DFT-LDA run on YHF2 (space group P4/mmm, no. 123) finished: mean atomic volume = 19.3 Å3/atom
r2SCAN meta-GGA run on Sn2CTe6 (space group C222, no. 21) (remark: doubtful: it includes the strain energy of another functional's geometry) finished: E_f = 0.46 eV/atom
r2SCAN meta-GGA run on CaGa2PbO6 (space group R-3, no. 148), P = 3 GPa (remark: doubtful) finished: hole conductivity effective mass (directional harmonic mean) = 2.184 m_e
PET-OMat-S (machine-learned potential) run on LaLuAl2O6 (space group I-42m, no. 121), ε_biax = -1.2% in the (100) plane finished: mean atomic volume = 10.4 Å3/atom